First-principles data

## CaSc on amorphous HfO2
r2SCAN meta-GGA results
remark: a learned potential made the glass
metal work function after separation from the dielectric: 2.906 eV
unrelaxed Wad: 3.651 J m⁻²

## a-Al2O3 covered by CrFe
r2SCAN meta-GGA results
remark: a learned potential made the glass
metal work function after separation from the dielectric: 4.179 eV
unrelaxed Wad: 2.555 J m⁻²

## a-ZrO2 covered by BaSi3
r2SCAN meta-GGA results
remark: a learned potential made the glass
metal work function after separation from the dielectric: 2.386 eV
unrelaxed Wad: 1.526 J m⁻²

## a-HfO2 covered by crystalline W3YN4, interfacial oxygen 7 nm⁻²
r2SCAN meta-GGA results
remark: a learned potential made the glass
metal work function after separation from the dielectric: 4.360 eV

## Ni3Zr on amorphous HfSiO4
r2SCAN meta-GGA results
remark: a learned potential made the glass
metal work function after separation from the dielectric: 3.599 eV
unrelaxed Wad: 1.722 J m⁻²

## a-Al2O3 covered by crystalline Mo3TiN4, interfacial oxygen 7 nm⁻²
r2SCAN meta-GGA results
remark: a learned potential made the glass
metal work function after separation from the dielectric: 5.934 eV

## a-HfO2 covered by Au3Nb
r2SCAN meta-GGA results
remark: a learned potential made the glass
metal work function after separation from the dielectric: 4.677 eV
unrelaxed Wad: 0.827 J m⁻²

## crystalline HfYN2 on amorphous HfO2 with 7 O/nm² between them
r2SCAN meta-GGA results
remark: a learned potential made the glass
metal work function after separation from the dielectric: 4.702 eV